First-principles data

compound & symmetry & system & theory & remark & result \\
\hline
substitutional La on the Hf site in the TiN(001)/m-HfO$_2$(010)/TiN(001) MIM stack, O-rich by 3.7 per nm² & - & interface #2, 10.8 Å from the electrode's outermost atomic layer, in the monoclinic phase of HfO$_2$, CN = 7 (O), 9.4×10¹³/cm² & r2SCAN & one site in one model; not checked against measurements & formation energy at the electrode's Fermi level (against double hcp La and hcp Hf) 1.72 eV \\
tetragonal Ta$_4$N$_3$ & #139 & vacancy-mediated migration of Cu, ordered alloy, substitutional on the Ta site, paired with a Ta vacancy & r2SCAN & not checked against measurements & solute-vacancy binding energy (positive if they attract) 0.35 eV \\
clean copper (111) surface & - & reaction C4H10N* + H2 → BuNH2 + H* at a full inhibitor layer of butylamine (bound by BuNH2 → C4H10N* + ½ H2; 6.1 per nm²), lateral cell area: 1.48 nm² & rev-vdW-DF2//r²SCAN+rVV10 & r2SCAN+rVV10 missed its lab check on layers' densities and losses & reaction energy (from the separated reactants to the adsorbed products) -0.61 eV; reaction energy (from the separated reactants to the separated products) 0.19 eV; reaction energy (from the separated reactants to the separated products, with the surface annealed) 0.11 eV; desorption energy of the gaseous product 0.80 eV \\
an extra Ir atom in amorphous HfO2 & - & charge -1, mean over cells' lowest sites & r2SCAN & this method missed its lab check; a learned potential made the glass & distance from Ir to its nearest atom 2.02 Å \\
amorphous InGaZnO$_4$ & - & O atom (bonded to 1 Ga and 2 Zn; to 2 Ga and 2 Zn without the defect; 1.68 Å from the defect) at interstitial H (charge -1; as a hydroxyl; nearest metals Ga at 2.2 Å, Zn at 2.3 Å, Ga at 2.7 Å, Ga at 2.7 Å and In at 3.0 Å) & HSE06 on r²SCAN geometries & such values missed their lab check; a learned potential made the glass; metals trap two of the electrons, and in HSE06 such forms are almost never as stable as charge +1 & quadrupole coupling C_Q of ¹⁷O 4.28 MHz \\
V atom dissolved interstitially in amorphous Ta$_{36}$Si$_{14}$N$_{50}$ & - & inserted into the largest voids, then relaxed, average over sites & PBEsol on r²SCAN geometries & the same calculation in r2SCAN missed its lab check; a learned potential made the glass; the glass settled further at some sites; other atoms move most in some hops; single hops understate the barrier to diffusion & barrier of the easiest single hop 1.23 eV; solution energy at the easiest hop's saddle (against bulk V) 0.53 eV \\
Y$_3$Al$_5$O$_{12}$ garnet & - & La$_\text{Y}$ & r2SCAN & - & unpaired electrons (charge 0) 0.0; unpaired electrons (charge -1) 1; local moment on the La atom (charge -1, in its PAW sphere) 0.12 μB \\
Pca2_1 HfO$_2$ (011) slab in vacuum (8 cation layers) & - & c as the polar axis, uptake of 1 H$_2$O per surface plus transfer of 1 H⁺ from the positive to the negative surface, cell area 37 Å² & one-shot HSE06 on r²SCAN+rVV10 orbitals and geometries & this method missed its lab check; sensitive to the arrangement of H; the k-mesh can miss a band edge & ionisation energy (from the bulk band edge, polarization's positive face) 8.25 eV; ionisation energy (from the bulk band edge, polarization's negative face) 7.90 eV \\
cubic diamond (C) & - & H$_\text{i}$, μ$_{tot}$(q = 0) = 1 μB, μ$_{tot}$(q = -1) = 0 μB & DD-r²SCAN & such values missed their lab check & vertical emission energy if radiative (electron capture at charge 0) 1.35 eV; vertical photoionization energy (electron release from charge -1) 1.58 eV; vertical emission energy if radiative (hole capture at charge -1) 4.00 eV; vertical photoionization energy (hole release from charge 0) 4.24 eV \\
the reaction W(N(CH3)2)2* + H* → W(N(CH3)2)* + HN(CH3)2* on W(110) & - & - & harmonic transition-state theory on RPBE//rev-vdW-DF2 & no saddle was found on the path & log10 of the forward rate constant in s⁻¹ (200 °C, per site at unit coverages) -8.3; log10 of the forward rate constant in s⁻¹ (300 °C, per site at unit coverages) -4.3; log10 of the forward rate constant in s⁻¹ (400 °C, per site at unit coverages) -1.4; log10 of the backward rate constant in s⁻¹ (300 °C, per site at unit coverages) 8.3 \\
ZnO (space group P6_3mc) doped with 8.8×10²⁰ cm⁻³ of Al replacing 2.08% of the Zn atoms & - & without spin-orbit coupling, periodic arrangement of neutral dopant atoms, undoped bulk r2SCAN cell dimensions & HSE06 on r²SCAN geometries & this method missed its lab check & Fermi level above the valence band edge 3.451 eV; rise of the absorption edge 1.061 eV; optical effective mass of the electrons 0.413 m_e; unscreened plasma energy 1.72 eV \\
clean Si(001)-2×1, with one Ga atom just under the site & - & reaction Si2H6(g) → Si2H5* + H* (dissociative adsorption) at the two atoms of one dimer (bare Si and bare Si), 2.36 nm² cell & r²SCAN+rVV10 & - & zero-point correction to the activation barrier (from the adsorbed state) 0.00 eV; zero-point correction to the transition-state energy (relative to the separated reactants) 0.01 eV; zero-point correction to the adsorption energy before reaction 0.01 eV; zero-point correction to the reaction energy (from the separated reactants to the product) 0.04 eV \\
amorphous SiO2 with 4.1 OH per nm² & - & MoO2Cl2 adsorbed on a full inhibitor layer of 2,2,6,6-tetramethyl-3,5-heptanedione (enol) (bound by Hthd + OH* → C11H19O2* + H2O; 1.4 per nm²), less one molecule per cell,, 1.45 nm² cell & transition-state theory on ωB97M-V//r²SCAN+rVV10 & not checked against measurements; one patch of a glass that a learned potential made; the slab has a lower form; with estimated vibrations & Arrhenius activation energy of molecular desorption (400 °C) 0.98 eV; log10 of the rate constant of molecular desorption in s⁻¹ (250 °C) 8.4; log10 of the rate constant of molecular desorption in s⁻¹ (400 °C) 10.6; log10 of the rate constant of molecular desorption in s⁻¹ (550 °C) 11.9 \\
slab model of the tetragonal ZrO$_2$ (001) surface (P42/nmc, free-standing, 5 cation layers) & - & Miller indices referred to a 3.6 × 3.6 × 5.2 Å cell, clean surface & one-shot HSE06 on r²SCAN+rVV10 orbitals and geometries & not checked against measurements; the k-mesh can miss a band edge & electron affinity (from the bulk band edge, mean of both faces) 3.00 eV \\
In-Ga-Zn oxide (amorphous, 3:1:1 metal atomic ratio) & - & In atom (bonded to 6 O at 2.06 to 2.45 Å), non-defective cell, melt-quench realization 1 & r²SCAN with semicore states & such values missed their lab check, which had only other elements; a learned potential made the glass & quadrupole coupling C_Q of ¹¹⁵In 71 MHz \\
N$_2$H$_4$(ad) → 2 NH$_2$(ad) on Ir(111) (NH precoverage: 3.9 nm⁻²) & - & simulation cell of 1.03 nm² in the surface plane & harmonic transition-state theory on optB88-vdW//rev-vdW-DF2 & the same calculation in rev-vdW-DF2 missed its lab check on clean surfaces' barriers; the layer has a lower arrangement that the search missed; the search may have missed a lower arrangement of the layer & log10 of the forward rate constant in s⁻¹ (200 °C) 8.6; log10 of the forward rate constant in s⁻¹ (300 °C) 9.2; log10 of the forward rate constant in s⁻¹ (400 °C) 9.7; log10 of the backward rate constant in s⁻¹ (300 °C, per site at unit coverages) 3.0 \\
Ta at the Σ5 twist boundary on the (001) plane of bcc Mo & - & occupying Mo lattice sites, 1.01 solutes per nm² & PBEsol + Landauer transport & the same calculation in r2SCAN missed its lab check on pure metals' clean boundaries; may not be converged & specific resistance added to the clean boundary's 0.010 fΩ m²; specific resistance 1.08 fΩ m²; mean electron reflection probability 57.9 %; Landauer conductance per area 0.5355 ×10¹⁵ S/m² \\
OCH$_3$⁺ (rearranged structure) + CHF$_2$⁻ ion-pair channel of electron collisions with CHF$_2$OCH$_3$ in the gas phase & - & parent molecule: difluoromethyl methyl ether & r²SCAN-D4//ωB97X-D3(BJ) & not checked against measurements & thermochemical threshold energy at 0 K 10.92 eV \\
non-crystalline In-Zn oxide of metal composition In:Zn = 1:2 & - & O atom (bonded to 2 In and 2 Zn; 3.31 Å from the defect) at interstitial H (charge -1; as a hydroxyl; nearest metals In at 2.6 Å, Zn at 2.7 Å, In at 2.8 Å, Zn at 2.8 Å and Zn at 2.9 Å) & LAK on r²SCAN geometries & such values missed their lab check; a learned potential made the glass; metals trap two of the electrons, and in HSE06 such forms are almost never as stable as charge +1; includes a lasting rearrangement of the glass & quadrupole coupling C_Q of ¹⁷O -1.86 MHz \\
rutile cell of 8 TiO$_2$ formula units in which silicon replaces 1 of the titanium atoms & - & fully strained (101) epi film on IrO$_2$, SG P-1, ideal rutile a, b, c axes & PBEsol on r²SCAN+rVV10 geometries & not checked against measurements & mean Born effective charge of Ti along a 6.02 e; mean Born effective charge of Ti along b 5.78 e; mean Born effective charge of Ti along c 7.22 e; mean Born effective charge of Si along a 4.77 e; mean Born effective charge of Si along b 4.64 e; mean Born effective charge of Si along c 5.33 e \\
the gas-phase reaction BH2I → BH + HI & - & - & ωB97M-V//PBE0-D3(BJ) & not checked against measurements & reaction enthalpy at 298 K 410.7 kJ/mol; Gibbs energy of reaction at 298 K and 1 bar 374 kJ/mol; Gibbs energy of reaction at 500 K and 1 bar 348 kJ/mol; Gibbs energy of reaction at 700 K and 1 bar 322 kJ/mol \\
aqueous equilibrium [ZnF3(H2O)2]⁻ + F⁻ ⇌ [ZnF4]²⁻ + 2 H2O & - & - & LC-ωPBE-D3(BJ)/SMD//B3LYP-D4 with no outer waters & the same calculation in ωB97M-V/SMD missed its lab check; the method's mean absolute error on like measurements is 8.8 log units & log10 of the binding constant at 25 °C 12.0 \\
gaseous W(OH)4 & - & name: tetrahydroxotungsten & ωB97M-V//ωB97X-D3(BJ) & not checked against measurements & vertical ionization energy 7.40 eV; adiabatic ionization energy 6.66 eV; adiabatic electron affinity 0.81 eV; anion vertical detachment energy 1.50 eV \\
slab of Pca2_1 Hf$_{0.5}$Zr$_{0.5}$O$_2$(001) in contact on both sides with the (001) surface of short-circuited tungsten electrodes & - & film: 8 cation layers, ordered alloy, single domain, electrodes: BCC W strained to film, interfaces: abrupt, polarization reference: cubic fluorite & LDA on r²SCAN+rVV10 geometries & not checked against measurements; the electrode is strained by up to 5.2% & out-of-plane electric field in the film (negative if it opposes the polarization) 1.1 MV/cm \\